Computed values

Formula  Case  Functional  Remark  Result
α-cristobalite SiO2(101) with 4.9 Si-H per nm²  reaction Mo(CO)6 → Mo(CO)5* + CO, 1.63 nm² cell  HSE06-D3(BJ)//r2SCAN+rVV10  not checked against measurements  reaction energy (from the separated reactants to the adsorbed products) 0.66 eV; reaction energy (from the separated reactants to the separated products) 0.82 eV; desorption energy of the gaseous product 0.15 eV
amorphous HfO2 with 6.7 OH/nm²  reaction [C8H17O3P]* + HfCl4 → Cl* + [C8H17O3P]HfCl3* at a full inhibitor layer of octylphosphonic acid (bound by OctPO3H2 + OH* → PC8H17O3* + H* + H2O; 5.0 per nm²), supercell area of 1.19 nm²  rev-vdW-DF2//r2SCAN+rVV10  not checked against measurements; one patch of a glass that a learned potential made; the reference layer relaxed to a lower form  reaction energy (from the separated reactants to the adsorbed products) 1.01 eV
Si-H/NH-terminated β-Si3N4(0001) (6.0 and 6.0 nm⁻², respectively)  reaction Si-H* + RuCp2 → Si-Ru(C5H5)* + CpH (RuCp2 = bis(cyclopentadienyl)ruthenium), supercell area of 1.50 nm²  HSE06-D3(BJ)//r2SCAN+rVV10  not checked against measurements  reaction energy (from the separated reactants to the adsorbed products) 1.40 eV; reaction energy (from the separated reactants to the separated products) 1.86 eV; desorption energy of the gaseous product 0.46 eV
clean Ru(0001) surface  reaction C5H14NSi* → CH2* + C4H12NSi* at a full inhibitor layer of (dimethylamino)trimethylsilane (bound by SiMe3(NMe2) → SiC5H14N* + ½ H2; 1.9 per nm²), supercell area of 1.57 nm²  RPBE//r2SCAN+rVV10  r2SCAN+rVV10 missed its lab check on layers' densities and losses; the products may lie far above their lowest places  reaction energy (to the adsorbed products) 0.09 eV
clean Cu(111) surface  reaction C3H4F3S* → C3H4F3* + S* at a full inhibitor layer of CF3C2H4SH (bound by CF3C2H4SH → C3H4SF3* + ½ H2; 6.1 per nm²), supercell area of 1.48 nm²  rev-vdW-DF2//r2SCAN+rVV10  r2SCAN+rVV10 missed its lab check on layers' densities and losses; the products may lie far above their lowest places  reaction energy (to the adsorbed products) 1.24 eV
Si(100)-(2×1) surface with one OH and one H per dimer and all OH groups aligned on one side of the row  reaction O-[C3H9Si]* + MoCl5 → O-MoCl4* + [C3H9Si]Cl at a full inhibitor layer of (dimethylamino)trimethylsilane (bound by SiMe3(NMe2) + H* → SiC3H9* + C2H7N; 3.4 per nm²), less one molecule per cell,, supercell area of 1.18 nm²  optB88-vdW//r2SCAN+rVV10  not checked against measurements  reaction energy (from the separated reactants to the adsorbed products) -0.99 eV; reaction energy (from the separated reactants to the separated products) -0.72 eV
Co native oxide surface model: wurtzite CoO(0001), 5.7 OH/nm², all bridging  reaction [C4H9O3P]* + Hf(NMe2)4 → NMe2* + [C4H9O3P]Hf(NMe2)3* (Hf(NMe2)4 = tetrakis(dimethylamido)hafnium) at a full inhibitor layer of butylphosphonic acid (bound by BuPO3H2 → PC4H10O3* + H*; 2.8 per nm²), less one molecule per cell,, supercell area of 1.40 nm²  rev-vdW-DF2//r2SCAN+rVV10  not checked against measurements; in the adsorbed product the ligand only bridges to the surface; this method nearly closes the oxide's gap  reaction energy (from the separated reactants to the adsorbed products) -0.38 eV
bare TiN(100)  reaction [C6H6N]* + ZrCp(NMe2)3 → NMe2* + [C6H6N]Zr(C5H5)(NMe2)2* (ZrCp(NMe2)3 = (cyclopentadienyl)tris(dimethylamido)zirconium) at a full inhibitor layer of aniline (bound by aniline → C6H6N* + ½ H2; 4.5 per nm²), less one molecule per cell,, 1.78 nm² cell  optB88-vdW//r2SCAN+rVV10  not checked against measurements; a product has no bond to the surface, and might desorb; other bonds change too  reaction energy (from the separated reactants to the adsorbed products) -0.95 eV
clean W(110) surface  reaction MoCl5 → MoCl4* + Cl* at a full inhibitor layer of (dimethylamino)dimethyl(3,3,3-trifluoropropyl)silane (bound by SiMe2(C2H4CF3)(NMe2) → SiC6H13NF3* + CH3*; 1.3 per nm²), less one molecule per cell,, supercell area of 1.48 nm²  r2SCAN+rVV10  not checked against measurements; other bonds change too  reaction energy (from the separated reactants to the adsorbed products) -8.33 eV
(110) face of molybdenum with a half monolayer of atomic oxygen adsorbed in threefold hollow positions (2×1 periodicity)  reaction [C6H5N]H* + Hf(NMe2)4 → [C6H5N]Hf(NMe2)3* + HNMe2 (Hf(NMe2)4 = tetrakis(dimethylamido)hafnium) at a full inhibitor layer of aniline (bound by aniline → C6H6N* + ½ H2; 3.9 per nm²), less one molecule per cell,, supercell area of 1.82 nm²  optB88-vdW//r2SCAN+rVV10  not checked against measurements  reaction energy (from the separated reactants to the adsorbed products) 0.62 eV; reaction energy (from the separated reactants to the separated products) 0.93 eV
model native oxide of Mo: a-MoO3, 4.1 OH nm⁻²  reaction C2H3O2* + H2 → AcOH + H* at a full inhibitor layer of acetic acid (bound by AcOH + OH* → C2H3O2* + H2O; 4.1 per nm²), supercell area of 1.46 nm²  optB88-vdW//r2SCAN+rVV10  r2SCAN+rVV10 missed its lab check on layers' densities and losses; one patch of a glass that a learned potential made; the reference surface relaxed to a lower form  reaction energy (from the separated reactants to the separated products) 1.08 eV
native oxide of tungsten, modeled as amorphous WO3 with 4.1 OH per nm²  reaction O-H* + MoCl5 → O-MoCl4* + HCl at a full inhibitor layer of trimethoxy(propyl)silane (bound by Si(nPr)(OMe)3 + H* → SiC5H13O2* + CH4O; 2.0 per nm²), less one molecule per cell,, supercell area of 1.46 nm²  rev-vdW-DF2//r2SCAN+rVV10  not checked against measurements; one patch of a glass that a learned potential made  reaction energy (from the separated reactants to the separated products) -0.15 eV
hydroxylated monoclinic ZrO2(-111), with 4.5 bridging OH per nm²  reaction Ru(tmm)(CO)3 → Ru(tmm)(CO)2* + CO (Ru(tmm)(CO)3 = tricarbonyl(trimethylenemethane)ruthenium) at a full inhibitor layer of ethanol (bound by EtOH + OH* → C2H5O* + H2O; 4.5 per nm²), 1.33 nm² cell  HSE06-D3(BJ)//r2SCAN+rVV10  not checked against measurements; other bonds change too  reaction energy (from the separated reactants to the adsorbed products) 2.48 eV; reaction energy (from the separated reactants to the separated products) 1.48 eV
hydroxyl-covered hexagonal La2O3(0001) (OH coverage 10.0 nm⁻²)  reaction [C4H9S]* + Ru(tmm)(CO)3 → [C4H9S]Ru(tmm)(CO)2* + CO (Ru(tmm)(CO)3 = tricarbonyl(trimethylenemethane)ruthenium) at a full inhibitor layer of butanethiol (bound by BuSH + OH* → C4H9S* + H2O; 5.8 per nm²), less one molecule per cell,, supercell area of 1.20 nm²  ωB97M-V//r2SCAN+rVV10  not checked against measurements; other bonds change too; the slab has a lower form; the surface has many forms, and lower ones may exist  reaction energy (from the separated reactants to the adsorbed products) 1.53 eV; reaction energy (from the separated reactants to the separated products) 1.57 eV
SiC (4H polytype, (0001) surface, one OH bound to each top Si)  reaction O-H* + HfCp(NMe2)3 → O-Hf(NMe2)3* + CpH (HfCp(NMe2)3 = (cyclopentadienyl)tris(dimethylamido)hafnium), supercell area of 0.98 nm²  r2SCAN+rVV10  not checked against measurements; on the hexagonally stacked one of this polytype's two terraces; other bonds change too  reaction energy (from the separated reactants to the separated products) -1.12 eV
amorphous Al2O3 with 7.2 OH per nm²  reaction O-H* + MoCl5 → O-MoCl4* + HCl at a full inhibitor layer of benzoic acid (bound by PhCOOH + OH* → C7H5O2* + H2O; 4.5 per nm²), less one molecule per cell,, 1.11 nm² cell  rev-vdW-DF2//r2SCAN+rVV10  not checked against measurements; one patch of a glass that a learned potential made; other bonds change too; the slab has a lower form  reaction energy (from the separated reactants to the adsorbed products) -0.80 eV; reaction energy (from the separated reactants to the separated products) -0.80 eV